Calculated properties

Experiment gives W2N (face-centred cubic, Fm-3m) a formation enthalpy of -17.2 kcal/mol, or -0.249 eV/atom. r2SCAN+rVV10 gives ditungsten nitride (P6<sub>3</sub>/mmc) an enthalpy of formation of -0.30 eV/atom.
As measured, BeTe (F-43m) has a bulk modulus of 66.8 GPa. r2SCAN+rVV10 predicts that BeTe (P4/nmm) has a bulk modulus K of 24 GPa.
r2SCAN gives EuCuH<sub>3</sub> (Pm-3m) a total magnetic moment per atom of 1.39 μB per atom.
G0W0 with spin-orbit coupling predicts that Cs2Pb2Se3 (C2/c) has a calculated E<sub>gap</sub> of 1.70 eV.